DFT results

* Pd3Ag6Sn2Bi (space group No. 156): r2SCAN meta-GGA theoretical bandgap 0.00 eV
* B3P2As (space group No. 25): GFN1-xTB (tight binding) theoretical bandgap 1.76 eV